Computed values

Hg$_4$SeTe$_3$ (R3m, No. 160) by TPSS (remark: doubtful: it includes the strain energy of another functional's geometry) => formation energy -0.12 eV per atom
ReW$_2$NbS$_8$ (Pmm2, No. 25) by rev-vdW-DF2 => formation energy -1.00 eV per atom
TiSi$_5$C$_6$ (P3m1, No. 156) by PET-OMAD-S (machine-learned potential) => formation energy -0.20 eV per atom
Fe$_2$MoB$_4$ (Immm, No. 71) by MACE-MPA-0 (machine-learned potential) => formation energy -0.39 eV per atom
β-Sn3N4 (P63/m) by PW91 (remark: doubtful: it includes the strain energy of another functional's geometry) => formation energy 0.34 eV per atom
ZrPbSe$_3$ (P4mm, No. 99) by MACE-MPA-0 (machine-learned potential) => formation energy -0.86 eV per atom
Hg$_3$SeTe$_2$ (C222$_1$, No. 20) by PBEsol => formation energy -0.16 eV per atom
La2HfN2Se2 (P-6m2) by r2SCAN+rVV10 (remark: doubtful: it includes the strain energy of another functional's geometry) => formation energy -1.56 eV per atom
SnDyPBr (R3m, No. 160) by r2SCAN+rVV10 (remark: doubtful: it includes the strain energy of another functional's geometry) => formation energy -1.22 eV per atom
NbTaSrBa$_3$S$_9$ (P3m1, No. 156) by MACE-MPA-0 (machine-learned potential) => formation energy -1.50 eV per atom
PdSb (P63/mmc), started as wurtzite by RPBE => formation energy -0.17 eV per atom
W$_3$HfO$_8$ (C2/m, No. 12) by revPBE (remark: doubtful: it includes the strain energy of another functional's geometry) => formation energy -1.95 eV per atom
HfZrO$_4$ (P-4m2, No. 115) by r²SCAN (remark: doubtful: it includes the strain energy of another functional's geometry) => formation energy -3.82 eV per atom
PbLi$_4$SiP$_4$ (Amm2, No. 38) by PBE (remark: doubtful: it includes the strain energy of another functional's geometry) => formation energy -0.12 eV per atom
TiHfSr$_2$O$_6$ (P4mm, No. 99) by SevenNet-0 (machine-learned potential) => formation energy -3.28 eV per atom
TiTa$_2$ZrSi$_4$ (Pmm2, No. 25) by LDA => formation energy -0.44 eV per atom